Simulation summary

compound	symmetry	system	method	remark	result	experiment
Ca2Pt3AlGe4	P-4m2	neutral Pt vacancy (5-fold site), 30-atom cell, from the pure elements	r²SCAN	-	formation energy 1.87 eV	-
CsCoCl$_{3}$	P6$_{3}$/mmc	Cu$_{Co}$ center, 25% Cu	PBEsol	-	lattice constant a 7.111 Å; lattice constant c 5.814 Å; mean distance from the doped site to its 6 nearest neighbours 2.444 Å; change in volume per atom 0.332 %	-
RhCoZnSn (110)	F$\bar{4}$3m	8.6 Å film	HSE06	doubtful: it includes the strain energy of another functional's geometry	surface energy 1.16 J/m2	-
ordered Sn$_{0.2}$Ge$_{0.6}$Si$_{0.2}$	P1	neutral v$_{Ge}$ center (next to 4 Sn), 30-atom cell, from the pure elements	PET-OMat-S (machine-learned potential)	-	formation energy 0.67 eV	-
WZ InP	-	Hg$_{In}$ center, 1 in 24	PET-OMAD-S (machine-learned potential)	-	substitution energy 1.02 eV	-
Ca$_{2}$Pt$_{4}$ZnSn$_{3}$	P$\bar{4}$m2	neutral v$_{Sn}$ center (5-fold site), 30-atom cell, from the pure elements	PET-OMat-S (machine-learned potential)	doubtful: it relaxed to a cell whose proportions differ from the given one's by over 8%	formation energy 1.90 eV	-
Hf$_{4}$PtSe$_{6}$Te$_{4}$	P3m1	-	LDA	doubtful: it includes the strain energy of another functional's geometry	formation energy -0.96 eV/atom	-
BaSr2Ag6	P6/mmm	neutral Ag interstitial, 27-atom cell	HSE12	-	density of states within about 0.4 eV of the Fermi level 0.330 states/eV per atom	-
Li$_{2}$PdBr$_{6}$	P$\bar{3}$1m	neutral v$_{Li}$ center, 27-atom cell	HISS	-	calculated widest gap near the Fermi level 1.712 eV; net spin moment of the cell 1 μB; largest spin moment on one atom 0.134 μB	-
Ba2Ir3O8	C2/m	(110) surface, 11.1 Å film	r²SCAN	-	electron affinity 3.45 eV	-
InGa$_{5}$P$_{3}$Sb$_{3}$	P1	neutral In$_{Sb}$ center (site 3 of 3), 24-atom cell, from the pure elements	PET-OMat-S (machine-learned potential)	-	formation energy 1.02 eV	-
Fe$_{3}$Co$_{3}$PdNi$_{9}$	Pm	-	PBEsol	-	density of states within about 0.4 eV of the Fermi level 1.063 states/eV per atom; spin polarisation near the Fermi level -56.15 %; largest spin moment on one atom 2.779 μB	-
Y$_{2}$Cr$_{2}$CSi$_{2}$	C2/m	neutral v$_{Si}$ center, 28-atom cell	HSE12s	-	density of states within about 0.4 eV of the Fermi level 0.375 states/eV per atom	-
La$_{2}$Se$_{3}$ (0001)	R$\bar{3}$c	9.8 Å film	PBEsol	-	calculated band gap 2.23 eV	bulk La2Se3 (I-43d): band gap 2.3 eV
Ca2Pd6Ga	C2/m	-	r²SCAN	-	lattice constant a 9.735 Å; lattice constant b 5.670 Å; lattice constant c 6.084 Å; density 8.060 g/cm³; mean distance to the nearest neighbour 2.585 Å; β of the conventional cell 104.7 °	-
ZnAlNO (100)	Pca2$_{1}$	11.0 Å film	HSE06	-	surface energy 1.63 J/m2	-
ordered HfSe$_{1.5}$Te$_{0.5}$	Pm	neutral O$_{i}$ center, 24-atom cell	HISS+SOC	-	calculated widest gap near the Fermi level 1.075 eV; calculated gap between filled and empty levels 1.075 eV	-
Zr2Si2TeSe	P4mm	Ge substituting for Si, 1 in 8	r²SCAN+rVV10	-	substitution energy 0.06 eV	-
InAl$_{3}$Ga$_{2}$Se$_{5}$S	Cm	-	r²SCAN+D3(BJ)	-	mean distance from Ga to its 4 nearest neighbours 2.490 Å; mean distance from Al to its 4 nearest neighbours 2.438 Å	-
AuBiAs (001)	P2$_{1}$3	13.1 Å film	BEEF-vdW	-	work function 4.49 eV	-
RhCoPt$_{2}$ (11$\bar{2}$0)	R$\bar{3}$m	9.4 Å film	HSE06	-	calculated band gap 0.00 eV	-
Ti$_{2}$ZrMoSe$_{8}$	-	S$_{Se}$ center (next to 1 Mo and 2 Ti) in a sheet, 1 in 16	r²SCAN+D3(BJ)-ATM	-	work function 5.60 eV	-
Ba$_{2}$MgAu	R3m	-	PET-OMat-S (machine-learned potential)	-	formation energy -0.41 eV/atom	-
Sc3RhCo2Ge3	Amm2	(010) surface, 22.1 Å film	HSE06	-	calculated band gap 0.00 eV	-
Ti$_{6}$CoGa$_{2}$	P$\bar{6}$2m	-	r²SCAN+rVV10	-	density of states within about 0.4 eV of the Fermi level 1.093 states/eV per atom	-
SeS$_{2}$	P1	Sb$_{Se}$ center (site 1 of 2), 1 in 12	mBEEF	-	net spin moment of the cell 0.999 μB; largest spin moment on one atom 0.374 μB	-
MoRh4Pt4	I4/mmm	(100) surface, 12.2 Å film	r²SCAN	-	mean distance to the nearest neighbour 2.660 Å; distance between the film's outermost nuclei 10.78 Å; shortest distance between two atoms 2.563 Å	-
Ca$_{2}$H$_{3}$F	Pmc2$_{1}$	-	SCAN	-	mean electron effective mass 1.53 m_e	-
B$_{4}$P$_{2}$AsSb	Pmm2	Ge$_{B}$ center (next to 2 P and 2 Sb), 1 in 16	HSE06	-	calculated widest gap near the Fermi level 0.619 eV; calculated gap between filled and empty levels 0.000 eV	-
Pt (311)	-	4.7 Å film	HSE12s	-	density of states within about 0.2 eV of the Fermi level 0.799 states/eV per atom	-
Au$_{2}$Bi$_{2}$O$_{2}$SeS	Imma	-	r²SCAN	-	energy of mixing from AuBiOS and AuBiOSe in the Cmme structure 5.268 meV/atom	-
HfZrN (11$\bar{2}$0)	P3m1	14.5 Å film	BLYP	doubtful: it includes the strain energy of another functional's geometry	surface energy 1.56 J/m2	-